Calculated properties

| formula | system | method | remark | result |
|---|---|---|---|---|
| otherwise clean (001) surface of GaAs in the β2(2×4) structure | reaction Ga(CH3)2* → GaCH3* + CH3* (decomposition of an adsorbed fragment; the group's CH3 moves to a surface Ga atom that is two bonds from its site, and its Ga atom bonds to a surface As atom that is bonded to its site) at a threefold atom at the trench's edge and the dimer atom that it bears (Ga-CH3 and As-Ga(CH3)2), 2.55 nm² cell | transition-state theory on ωB97M-V//r2SCAN+rVV10 | r2SCAN+rVV10 missed its lab check on barriers; the surface rearranged as it relaxed | log₁₀ of the first-order rate constant for barrier crossing at 400 °C, in s⁻¹ 2.8; log₁₀ of the first-order rate constant for barrier crossing at 550 °C, in s⁻¹ 4.6; log₁₀ of the first-order rate constant for barrier crossing at 700 °C, in s⁻¹ 5.8 |
| clean Ge(001)-2×1 | reaction Bi (adatom) + Ge (top layer) → Bi (top layer) + Ge (adatom) (an adatom's exchange into the top layer), 2.56 nm² cell | transition-state theory on HSE06-D3(BJ)//r2SCAN+rVV10 | not checked against measurements | log₁₀ of the first-order rate constant for barrier crossing at 300 °C, in s⁻¹ 6.4; log₁₀ of the first-order rate constant for barrier crossing at 400 °C, in s⁻¹ 7.3; log₁₀ of the first-order rate constant for barrier crossing at 500 °C, in s⁻¹ 8.0 |
| (2×1)-reconstructed Ge(100) carrying one Cl on every dimer atom | etch step (*Ge)GeCl3 → *GeCl + GeCl2(g) (GeCl2 leaving; once the site has reacted with 2 HCl), 1.28 nm² cell | transition-state theory on r2SCAN+rVV10 | this method missed its lab check on barriers; includes the strain of a crowded layer | log10 of the barrier-crossing rate constant in s⁻¹ at 25 °C -3.4; log10 of the barrier-crossing rate constant in s⁻¹ at 250 °C 3.8; log10 of the barrier-crossing rate constant in s⁻¹ at 600 °C 7.6 |
| otherwise clean Si(001)-(2×1) with a Ge top layer | reaction GeH2* → GeH* + H* (decomposition of an adsorbed fragment; the group's H moves to a surface Ge atom that is bonded to its site) bridging neighbouring atoms of two dimers in one row (Ge and Ge), 2.36 nm² cell | transition-state theory on rev-vdW-DF2//r2SCAN+rVV10 | r2SCAN+rVV10 missed its lab check on barriers; a lower path may exist; the reference surface relaxed to a lower form | log₁₀ of the first-order rate constant for barrier crossing at 400 °C, in s⁻¹ 6.5; log₁₀ of the first-order rate constant for barrier crossing at 600 °C, in s⁻¹ 8.1; log₁₀ of the first-order rate constant for barrier crossing at 800 °C, in s⁻¹ 9.0; log₁₀ of the first-order rate constant for barrier crossing at 1000 °C, in s⁻¹ 9.7 |
| H-terminated Si(001)-(2×1) under −1.5% biaxial strain | reaction H* + H* → H2(g) (recombinative desorption) with one atom from each of two neighbouring top atoms that aren't dimerised (SiH-H and SiH-H), 2.29 nm² cell | transition-state theory on rev-vdW-DF2//r2SCAN+rVV10 | r2SCAN+rVV10 missed its lab check on barriers; a lower path may exist | log₁₀ of the first-order rate constant for barrier crossing at 400 °C, in s⁻¹ -5.3; log₁₀ of the first-order rate constant for barrier crossing at 600 °C, in s⁻¹ -1.0; log₁₀ of the first-order rate constant for barrier crossing at 800 °C, in s⁻¹ 1.7; log₁₀ of the first-order rate constant for barrier crossing at 1000 °C, in s⁻¹ 3.6 |
| α-cristobalite SiO₂(101) with single silanols (one OH per surface Si) at 4.9 per nm² | reaction O-Hf(OEt)3* → O-Hf(OH)(OEt)2* + CH2=CH2 (alkene elimination; following O-H* + Hf(OEt)4 → O-Hf(OEt)3* + EtOH; the grafted Hf is bonded to one O and one OH of the surface), 1.63 nm² cell | transition-state theory on r2SCAN+rVV10 | not checked against measurements | lg(k/s⁻¹), intermediate → TS, at 100 °C -14.3; lg(k/s⁻¹), intermediate → TS, at 200 °C -8.6; lg(k/s⁻¹), intermediate → TS, at 300 °C -4.8; lg(k/s⁻¹), intermediate → TS, at 400 °C -2.1 |
| hydroxylated rutile SnO₂(110) with 4.7 terminal OH and 4.7 bridging OH per nm² | reaction O-H* + O-GaMe2* → (O)2GaMe* + CH4 (later ligand exchange; following O-H* + GaMe3 → O-GaMe2* + CH4; the grafted Ga is bonded to one O and one OH of the surface), 1.29 nm² cell | transition-state theory on r2SCAN+rVV10 | this method missed its lab check on barriers; other bonds change too; sensitive to the slab's thickness | log₁₀ of the first-order rate constant for barrier crossing at 100 °C, in s⁻¹ -3.6; log₁₀ of the first-order rate constant for barrier crossing at 200 °C, in s⁻¹ -0.2; log₁₀ of the first-order rate constant for barrier crossing at 300 °C, in s⁻¹ 1.9; log₁₀ of the first-order rate constant for barrier crossing at 400 °C, in s⁻¹ 3.5 |
| 4H-SiC(0001) with single-bilayer steps and hydrogen passivation everywhere but the reaction site | reaction PH3(g) → PH2* + H* (dissociative adsorption) at two neighbouring atoms of a step's edge (bare C and bare C), 2.62 nm² cell | transition-state theory on ωB97M-V//r2SCAN+rVV10 | r2SCAN+rVV10 missed its lab check on barriers; a spin crossing wasn't calculated | log10(k/s⁻¹) from the adsorbed state at 1100 °C 12.3; log10(k/s⁻¹) from the adsorbed state at 1350 °C 12.4; log10(k/s⁻¹) from the adsorbed state at 1600 °C 12.5 |
| a-InGaZnO₄ surface, OH coverage 6.9 nm⁻² | reaction O-AlEt2* + H2O → O-AlEt(OH)* + C2H6 (co-reactant's ligand exchange; following O-H* + AlEt3 → O-AlEt2* + C2H6; the grafted Al is bonded to one O and one OH of the surface), 1.16 nm² cell | transition-state theory on HSE06-D3(BJ)//r2SCAN+rVV10 | r2SCAN+rVV10 missed its lab check on barriers; one patch of a glass that a learned potential made; the reference surface relaxed to a lower form | log10(k/s⁻¹) from the adsorbed state at 300 °C 5.7; log10(k/s⁻¹) from the adsorbed state at 400 °C 6.7 |
| hydroxyl-terminated β-Ga₂O₃(010), 5.8 terminal OH and 5.8 bridging OH per nm² | reaction O-ZnEt* + H2O → O-Zn(OH)* + C2H6 (co-reactant's ligand exchange; following O-H* + ZnEt2 → O-ZnEt* + C2H6; the grafted Zn is bonded to one O and two OH of the surface), 1.37 nm² cell | transition-state theory on rev-vdW-DF2//r2SCAN+rVV10 | r2SCAN+rVV10 missed its lab check on barriers; the barrier may be largely the molecule's release from another site | log10(k/s⁻¹) from the adsorbed state at 300 °C 8.0; log10(k/s⁻¹) from the adsorbed state at 400 °C 8.7 |
| HfF₄ (amorphous) | ligand transfer F* + AlCl(CH3)2 → Cl* + AlF(CH3)2, which hands Cl to a top Hf atom (originally bonded to 6 F), 1.39 nm² cell | transition-state theory on HSE06-D3(BJ)//r2SCAN+rVV10 | r2SCAN+rVV10 missed its lab check on barriers; a barrierless path may exist; a ligand has nearly transferred in the adsorbed state; a lower path may exist; much of the barrier may be the way back from a partly reacted state; one site of one small amorphous model; the products lie above the transition state | log10(k/s⁻¹) from the adsorbed state at 150 °C 1.9; log10(k/s⁻¹) from the adsorbed state at 250 °C 4.1; log10(k/s⁻¹) from the adsorbed state at 350 °C 5.7 |
| (OH + H)/GaN(101̄0) (1 OH per top Ga site, 1 H per top N site) | etch step *Ga + *OH + HCl(g) → *Ga-Cl + H2O(g) (HCl turning OH into H2O), 0.99 nm² cell | transition-state theory on HSE06-D3(BJ)//r2SCAN+rVV10 | not checked against measurements; a higher saddle may lie on the way; the products lie above the transition state; the saddle covers only a later part of the step | decadic logarithm of the rate coefficient in s⁻¹ for passage over the barrier from the path's initial configuration at 25 °C 8.1; decadic logarithm of the rate coefficient in s⁻¹ for passage over the barrier from the path's initial configuration at 250 °C 10.1; decadic logarithm of the rate coefficient in s⁻¹ for passage over the barrier from the path's initial configuration at 600 °C 11.2 |
| hydroxyl-terminated α-Al₂O₃(0001), 15.3 bridging OH per nm² | reaction O-H* + (O)2AlMe* → (O)3Al* + CH4 (later ligand exchange; following O-H* + AlMe3 → O-AlMe2* + CH4 and then O-H* + O-AlMe2* → (O)2AlMe* + CH4; the grafted Al is bonded to one Al, two O and one OH of the surface), 1.37 nm² cell | transition-state theory on ωB97M-V//r2SCAN+rVV10 | r2SCAN+rVV10 missed its lab check on barriers | log₁₀ of the first-order rate constant for barrier crossing at 100 °C, in s⁻¹ -16.4; log₁₀ of the first-order rate constant for barrier crossing at 200 °C, in s⁻¹ -10.4; log₁₀ of the first-order rate constant for barrier crossing at 300 °C, in s⁻¹ -6.5; log₁₀ of the first-order rate constant for barrier crossing at 400 °C, in s⁻¹ -3.7 |
| unpassivated, adsorbate-free Si(001) surface, 2×1 | reaction BH3(g) → BH2* + H* (dissociative adsorption; BH2 goes to the Sb atom and H to the Si atom) at the two atoms of one dimer (bare Si and bare Sb), 2.36 nm² cell | transition-state theory on RPBE//r2SCAN+rVV10 | r2SCAN+rVV10 missed its lab check on barriers; a higher saddle may lie on the way; the adsorbed state is at another site | log10(k/s⁻¹) from the adsorbed state at 400 °C 3.1; log10(k/s⁻¹) from the adsorbed state at 600 °C 5.5; log10(k/s⁻¹) from the adsorbed state at 800 °C 7.1; log10(k/s⁻¹) from the adsorbed state at 1000 °C 8.1 |
| H-covered Si(001)-2×1 | reaction H* + H* → H2(g) (recombinative desorption) at neighbouring atoms of two dimers in one row (Si-H and Sn-H), 2.36 nm² cell | transition-state theory on HSE06-D3(BJ)//r2SCAN+rVV10 | r2SCAN+rVV10 missed its lab check on barriers | log₁₀ of the first-order rate constant for barrier crossing at 400 °C, in s⁻¹ 1.3; log₁₀ of the first-order rate constant for barrier crossing at 600 °C, in s⁻¹ 4.1; log₁₀ of the first-order rate constant for barrier crossing at 800 °C, in s⁻¹ 5.9; log₁₀ of the first-order rate constant for barrier crossing at 1000 °C, in s⁻¹ 7.2 |
| hydroxylated monoclinic HfO2(-111), with 2.3 terminal OH and 2.3 bridging OH per nm² | reaction O-HfBr3* + H2O → O-HfBr2(OH)* + HBr (co-reactant's ligand exchange; following O-H* + HfBr4 → O-HfBr3* + HBr; the grafted Hf is bonded to two O and one OH of the surface), 1.31 nm² cell | transition-state theory on ωB97M-V//r2SCAN+rVV10 | r2SCAN+rVV10 missed its lab check on barriers; a higher saddle may lie on the way; a lower path may exist; other bonds change too; the barrier may be largely the molecule's release from another site; the products lie above the transition state | log10(k/s⁻¹) from the adsorbed state at 100 °C -7.7; log10(k/s⁻¹) from the adsorbed state at 200 °C -3.2; log10(k/s⁻¹) from the adsorbed state at 300 °C -0.3; log10(k/s⁻¹) from the adsorbed state at 400 °C 1.7 |
| clean Si₀.₅Ge₀.₅(001)-(2×1) strained to Si (−2.0%) | reaction B (adatom) + Si (top layer) → B (top layer) + Si (adatom) (an adatom's exchange into the top layer), 2.36 nm² cell | transition-state theory on HSE06-D3(BJ)//r2SCAN+rVV10 | not checked against measurements; its electronic state is in doubt; one random arrangement of the alloy | log₁₀ of the first-order rate constant for barrier crossing at 400 °C, in s⁻¹ 7.5; log₁₀ of the first-order rate constant for barrier crossing at 600 °C, in s⁻¹ 8.8; log₁₀ of the first-order rate constant for barrier crossing at 800 °C, in s⁻¹ 9.7; log₁₀ of the first-order rate constant for barrier crossing at 1000 °C, in s⁻¹ 10.3 |
| Mo(110) with a half-monolayer (2×1) array of O adatoms in 3-fold hollow positions | reaction H2O → OH* + H* (dissociative adsorption), 1.12 nm² cell | transition-state theory on r2SCAN+rVV10 | this method missed its lab check on barriers | log10(k/s⁻¹) from the adsorbed state at 100 °C 9.4; log10(k/s⁻¹) from the adsorbed state at 200 °C 9.9; log10(k/s⁻¹) from the adsorbed state at 300 °C 10.3; log10(k/s⁻¹) from the adsorbed state at 400 °C 10.6 |
| Au(111) with 5.2 Cl/nm² on the terrace | etch step *AuCl2 + *Cl → AuCl3(g) (the Au is an adatom, and takes Cl from the terrace), 1.16 nm² cell | transition-state theory on r2SCAN+rVV10 | not checked against measurements; the products lie above the transition state; the saddle may be that of another motion | log10 of the barrier-crossing rate constant in s⁻¹ at 25 °C -2.9; log10 of the barrier-crossing rate constant in s⁻¹ at 250 °C 3.7; log10 of the barrier-crossing rate constant in s⁻¹ at 600 °C 7.2 |
| Rh(111) with 1.0 Br/nm² on the terrace | etch step *Rh + *Br → RhBr(g) (the Rh is an adatom, and takes Br from the terrace), 0.99 nm² cell | transition-state theory on RPBE//r2SCAN+rVV10 | not checked against measurements; its electronic state is in doubt; r2SCAN+rVV10's magnetism here may be an artefact; the products lie above the transition state | log10(k [s⁻¹]) from the initial minimum at 25 °C 10.4; log10(k [s⁻¹]) from the initial minimum at 250 °C 11.4; log10(k [s⁻¹]) from the initial minimum at 600 °C 11.9 |
| Ru(0001) with 4.0 Cl/nm² on the terrace | etch step *RuO2Cl + *Cl → RuO2Cl2(g) (the Ru is an adatom, and takes Cl from the terrace), 1.01 nm² cell | transition-state theory on rev-vdW-DF2//r2SCAN+rVV10 | not checked against measurements; a higher saddle may lie on the way; the products lie above the transition state | log10 of the barrier-crossing rate constant in s⁻¹ at 25 °C 4.2; log10 of the barrier-crossing rate constant in s⁻¹ at 250 °C 8.0; log10 of the barrier-crossing rate constant in s⁻¹ at 600 °C 10.0 |
| clean (110) InP | reaction AsH2C(CH3)3(g) → AsHC(CH3)3* + H* (dissociative adsorption; AsHC(CH3)3 goes to the In atom and H to the P atom) at two bonded surface atoms (bare In and bare P), 1.47 nm² cell | transition-state theory on rev-vdW-DF2//r2SCAN+rVV10 | r2SCAN+rVV10 missed its lab check on barriers | log10(k/s⁻¹) from the adsorbed state at 400 °C 5.5; log10(k/s⁻¹) from the adsorbed state at 550 °C 6.9; log10(k/s⁻¹) from the adsorbed state at 700 °C 7.8 |
| clean InN (101̄0) facet | reaction NH3(g) → NH2* + H* (dissociative adsorption; NH2 goes to the In atom and H to the N atom) at two bonded surface atoms (bare In and bare N), 1.61 nm² cell | transition-state theory on rev-vdW-DF2//r2SCAN+rVV10 | r2SCAN+rVV10 missed its lab check on barriers | log10(k/s⁻¹) from the adsorbed state at 400 °C 8.2; log10(k/s⁻¹) from the adsorbed state at 550 °C 9.2; log10(k/s⁻¹) from the adsorbed state at 700 °C 9.8 |